DFT results

When a neutral titanium vacancy defect (v_{Ti}) in TiRh2Al (#139) (32-atom cell) is calculated with r²SCAN+SOC, the density of states within about 0.4 eV of the Fermi energy is 0.386 states/eV per atom. We ran HSEsol+SOC on a sheet of NbSn2S6 and found that its density of states within about 0.4 eV of the Fermi energy is 0.201 states/eV per atom. When MgPd4As2 (#1) is calculated with HSE06 (remark: doubtful: the average over energy may be far from the value at the Fermi level itself, and can even change the other way), the density of states within about 0.4 eV of the Fermi energy is 0.299 states/eV per atom. We ran HSE06 on a neutral W vacancy in V2WFe (Fm-3m) (32-atom cell) and found that its density of states within about 0.4 eV of the Fermi energy is 0.286 states/eV per atom. We ran LDA on Ti4Mo (#2) and found that its density of states within about 0.4 eV of the Fermi energy is 1.445 states/eV per atom. We ran PBEsol on Ag substituting for Pd in Heusler TiPd2Sn (Fm-3m) (1 in 16) and found that its density of states within about 0.4 eV of the Fermi energy is 0.661 states/eV per atom. When a tin-for-germanium substitution (Sn_{Ge}) (site 1 of 3) in Ca2Ir3NiGe4 (#21) (1 in 12) is calculated with HSE06, the density of states within about 0.4 eV of the Fermi energy is 0.440 states/eV per atom. We ran r²SCAN on an iridium-for-cobalt substitution (Ir_{Co}) in Co2FeAl (#225) (1 in 16) and found that its density of states within about 0.4 eV of the Fermi energy is 0.341 states/eV per atom, its spin polarisation near the Fermi level is 7.33 %, its total spin magnetic moment of the cell is 40.12 Bohr magnetons and its highest spin moment of any atom is 2.990 Bohr magnetons. When an indium-for-tin substitution (In_{Sn}) (site 2 of 4) in Sn4S7Te (#6) (12.5% In) is calculated with MS1 (remark: doubtful: the average over energy may be far from the value at the Fermi level itself, and can even change the other way), the density of states within about 0.4 eV of the Fermi energy is 0.383 states/eV per atom. When Sn substituting for As (8-fold site) in YbCuAs2 (P4/nmm) (1 in 16) is calculated with PBEsol, the density of states within about 0.4 eV of the Fermi energy is 2.200 states/eV per atom. We ran r²SCAN-L on Bi substituting for Nb in Ti3NbN4 (Pm-3m) (1 in 4) and found that its density of states within about 0.4 eV of the Fermi energy is 0.433 states/eV per atom. We ran TM on a neutral aluminum-on-copper antisite defect (Al_{Cu}) (next to 6 Al and 8 Cu) in Cu4Al3 (#148) (28-atom cell) and found that its density of states within about 0.4 eV of the Fermi energy is 0.259 states/eV per atom.